First-principles data

Task: estimate the HSE06-D3(BJ)//r2SCAN+rVV10 result for aniline adsorbed on Si-H/NH-terminated β-Si3N4(0001) (6.0 and 6.0 nm⁻², respectively) (1.50 nm² cell) (remark: not checked against measurements).
Answer: adsorption energy of the intact molecule, negative when bound -0.75 eV

Task: estimate the rev-vdW-DF2//r2SCAN+rVV10 result for H2 adsorbed on a full inhibitor layer of iodoethane (bound by EtI → C2H5* + I*; 2.7 per nm²) on Cu(111) (clean surface) (1.48 nm² cell) (remark: r2SCAN+rVV10 missed its lab check on layers' densities and losses).
Answer: adsorption energy of the intact molecule, negative when bound -0.05 eV

Task: estimate the HSE06-D3(BJ)//r2SCAN+rVV10 result for butanethiol adsorbed on (0001) surface of wurtzite CoO bearing 5.7 bridging OH groups per square nanometre, representing cobalt native oxide (1.40 nm² cell) (remark: not checked against measurements; includes a rearrangement of the surface).
Answer: adsorption energy of the intact molecule, negative when bound -1.03 eV

Task: estimate the r2SCAN+rVV10 result for MoCl5 adsorbed on a full inhibitor layer of trimethoxy(propyl)silane (bound by Si(nPr)(OMe)3 + H* → SiC5H13O2* + CH4O; 1.8 per nm²) on TiN(111) with θ(O) = 1 at the next N sites and θ(H) = 1/3 on top of the O (1.62 nm² cell) (remark: not checked against measurements; the adsorbed precursor is ionized, so this holds only at about one per cell).
Answer: adsorption energy of the intact molecule, negative when bound -2.08 eV

Q: What does optB88-vdW//r2SCAN+rVV10 give for tetrakis(dimethylamido)molybdenum adsorbed on a full inhibitor layer of aniline (bound by aniline → C6H6N* + ½ H2; 2.6 per nm²), less one molecule per cell, on bare Mo(110) (1.54 nm² cell) (remark: not checked against measurements; its electronic state is in doubt)?
A: The adsorption energy of the intact molecule, negative when bound is -1.09 eV.

Task: estimate the HSE06-D3(BJ)//r2SCAN+rVV10 result for (2,4-dimethylpentadienyl)(ethylcyclopentadienyl)ruthenium adsorbed on amorphous SiO2 with 4.1×10¹⁴ OH/cm² (1.45 nm² cell) (remark: not checked against measurements; one patch of a glass that a learned potential made; the slab has a lower form).
Answer: adsorption energy of the intact molecule, negative when bound -1.34 eV

Q: What does HSE06-D3(BJ)//r2SCAN+rVV10 give for bis(tert-butylimido)bis(dimethylamido)molybdenum adsorbed on a full inhibitor layer of ethanol (bound by EtOH + OH* → C2H5O* + H2O; 5.4 per nm²) on amorphous Al2O3 with 7.2×10¹⁴ OH/cm² (1.11 nm² cell) (remark: not checked against measurements; crowded by its periodic images; one patch of a glass that a learned potential made; the slab has a lower form)?
A: The adsorption energy of the intact molecule, negative when bound is -0.88 eV.

Q: What does r2SCAN+rVV10 give for Mo(CO)6 adsorbed on a full inhibitor layer of methanesulfonic acid (bound by MeSO3H → CH3SO3* + ½ H2; 6.1 per nm²), less one molecule per cell, on bare W(110) (1.48 nm² cell) (remark: not checked against measurements; the reference layer relaxed to a lower form)?
A: The adsorption energy of the intact molecule, negative when bound is -0.41 eV.

Task: estimate the optB88-vdW//r2SCAN+rVV10 result for bis(cyclopentadienyl)dimethylhafnium adsorbed on a full inhibitor layer of acetic acid (bound by AcOH + OH* → C2H3O2* + H2O; 6.7 per nm²), less one molecule per cell, on amorphous HfO2 with 6.7×10¹⁴ OH/cm² (1.19 nm² cell) (remark: not checked against measurements; one patch of a glass that a learned potential made).
Answer: adsorption energy of the intact molecule, negative when bound -0.92 eV

Q: What does r2SCAN+rVV10 give for tetrakis(ethylmethylamido)hafnium adsorbed on a full inhibitor layer of acetylacetone (enol) (bound by Hacac → C5H7O2* + ½ H2; 2.5 per nm²) on bare Ru(0001) (1.57 nm² cell) (remark: not checked against measurements)?
A: The adsorption energy of the intact molecule, negative when bound is -1.15 eV.

Task: estimate the rev-vdW-DF2//r2SCAN+rVV10 result for HfI4 adsorbed on AlN(0001) fully covered by NH2 and NH3 in a 3:1 ratio, one per top Al site (1.00 nm² cell) (remark: not checked against measurements; the polar slab has an unscreened field).
Answer: adsorption energy of the intact molecule, negative when bound -1.33 eV

Q: What does HSE06-D3(BJ)//r2SCAN+rVV10 give for WCl5 adsorbed on Cu2O(100) surface bearing 5.6 bridging OH groups per nm², representing the native oxide of copper (1.43 nm² cell) (remark: not checked against measurements; a lower, reacted state exists; an electron probably moves on adsorption; includes a rearrangement of the surface; its electronic state is in doubt)?
A: The adsorption energy of the intact molecule, negative when bound is -2.03 eV.

Task: estimate the r2SCAN+rVV10 result for dichlorobis(cyclopentadienyl)hafnium adsorbed on Mo native oxide, modeled as a-MoO3 with 4.1 OH/nm² (1.46 nm² cell) (remark: not checked against measurements; one patch of a glass that a learned potential made).
Answer: adsorption energy of the intact molecule, negative when bound -1.03 eV

Task: estimate the optB88-vdW//r2SCAN+rVV10 result for B2H6 adsorbed on bare Ge(100), with buckled dimers (p(2×2)) (1.28 nm² cell) (remark: not checked against measurements).
Answer: adsorption energy of the intact molecule, negative when bound -0.38 eV

Task: estimate the optB88-vdW//r2SCAN+rVV10 result for HfI4 adsorbed on H-terminated Si(100)-(2×1), one H per surface dimer atom (1.18 nm² cell) (remark: not checked against measurements).
Answer: adsorption energy of the intact molecule, negative when bound -0.64 eV

Q: What does optB88-vdW//r2SCAN+rVV10 give for Hf(NO3)4 adsorbed on hydroxylated monoclinic ZrO2(-111), with 4.5 bridging OH per nm² (1.33 nm² cell) (remark: not checked against measurements; includes a rearrangement of the surface; the adsorbed molecule has a nearly broken bond)?
A: The adsorption energy of the intact molecule, negative when bound is -3.48 eV.

Task: estimate the HSE06-D3(BJ)//r2SCAN+rVV10 result for tetrakis(dimethylamido)hafnium adsorbed on amorphous TiO2 with 4.1×10¹⁴ OH/cm² (1.46 nm² cell) (remark: not checked against measurements; one patch of a glass that a learned potential made).
Answer: adsorption energy of the intact molecule, negative when bound -2.49 eV

Task: estimate the rev-vdW-DF2//r2SCAN+rVV10 result for HfCl4 adsorbed on a full inhibitor layer of aniline (bound by aniline → C6H6N* + H*; 2.7 per nm²), less one molecule per cell, on clean NiSi(010) facet (space group No. 62 in the Pnma setting, shortest lattice vector b) (1.13 nm² cell) (remark: not checked against measurements; the slab has a lower form).
Answer: adsorption energy of the intact molecule, negative when bound -1.17 eV